Computed values

## Mg3Co4Si4 (space group #217)
DFT-r2SCAN results
density of states at the Fermi energy: 0.41 per eV per atom

## GdFe6Ga6 (space group #71)
DFT-r2SCAN results
density of states at the Fermi energy: 0.41 per eV per atom

## NiRh4Ga5 (space group #123)
DFT-r2SCAN results
density of states at the Fermi energy: 0.41 per eV per atom

## HgCdTeSe (space group #160)
r2SCAN+rVV10 results
density of states at the Fermi energy: 0.003 per eV per atom

## GdNi5 (space group #191)
DFT-r2SCAN results
density of states at the Fermi energy: 0.71 per eV per atom

## La2Rh4ZnSn3 (space group #115)
DFT-r2SCAN results
density of states at the Fermi energy: 0.69 per eV per atom

## La4Ir2S (space group #12)
DFT-r2SCAN results
density of states at the Fermi energy: 0.59 per eV per atom

## TlPdNpTe3 (space group #11)
r2SCAN+rVV10 results
density of states at the Fermi energy: 0.40 per eV per atom

## Y4BiTe2Se (space group #10)
r2SCAN+rVV10 results
density of states at the Fermi energy: 0.43 per eV per atom

## PtCu3Au2 (space group #65)
DFT-r2SCAN results
density of states at the Fermi energy: 0.28 per eV per atom

## La2MgAl3 (space group #194)
DFT-r2SCAN results
density of states at the Fermi energy: 0.47 per eV per atom

## Pd2Pt3B2 (space group #12)
DFT-r2SCAN results
density of states at the Fermi energy: 0.35 per eV per atom

## NbV6Sn6 (space group #191)
DFT-r2SCAN results
density of states at the Fermi energy: 0.42 per eV per atom

## Hf2Pd3Cu4 (space group C2/m)
DFT-r2SCAN results
density of states at the Fermi energy: 0.29 per eV per atom

## Zn9In3Ga2 (space group #71)
DFT-r2SCAN results
density of states at the Fermi energy: 0.32 per eV per atom

## HfZrRu2 (space group P4/mmm)
DFT-r2SCAN results
density of states at the Fermi energy: 0.20 per eV per atom

## ScPd5Al (space group P4/mmm)
DFT-r2SCAN results
density of states at the Fermi energy: 0.34 per eV per atom

## BaMgPdAl (space group #160)
DFT-r2SCAN results
density of states at the Fermi energy: 0.68 per eV per atom

## HoRh3Si2 (space group P6/mmm)
DFT-r2SCAN results
density of states at the Fermi energy: 0.24 per eV per atom

## SrLaZn4 (space group Imm2)
DFT-r2SCAN results
density of states at the Fermi energy: 0.83 per eV per atom

## In7Sn2 (space group P-31m)
DFT-r2SCAN results
density of states at the Fermi energy: 0.50 per eV per atom

## Sc3Ni8Pd (space group R3m)
DFT-r2SCAN results
density of states at the Fermi energy: 0.84 per eV per atom

## Sr3Ca2Cu (space group #71)
DFT-r2SCAN results
density of states at the Fermi energy: 0.83 per eV per atom

## La6SnAs4 (space group #63)
r2SCAN+rVV10 results
density of states at the Fermi energy: 0.33 per eV per atom

## Sc4PdGa (space group Cm)
DFT-r2SCAN results
density of states at the Fermi energy: 0.70 per eV per atom

## HfTi2V (space group #123)
DFT-r2SCAN results
density of states at the Fermi energy: 1.10 per eV per atom

## AgNiTiS3 (space group #11)
DFT-r2SCAN results
density of states at the Fermi energy: 0.45 per eV per atom

## ScCo4Zn (space group F-43m)
DFT-r2SCAN results
density of states at the Fermi energy: 0.98 per eV per atom

## PdAuAl (space group #63)
DFT-r2SCAN results
density of states at the Fermi energy: 0.27 per eV per atom

## CaCu2In4 (space group #62)
DFT-r2SCAN results
density of states at the Fermi energy: 0.31 per eV per atom

## TiPd4Au4 (space group I4/mmm)
DFT-r2SCAN results
density of states at the Fermi energy: 0.26 per eV per atom

## Zr4NbN4 (space group I4/m)
DFT-r2SCAN results
density of states at the Fermi energy: 0.33 per eV per atom